First-principles data

[DFT (PBEsol)] TaPbSeS in C2/m: volume = 22 A^3/atom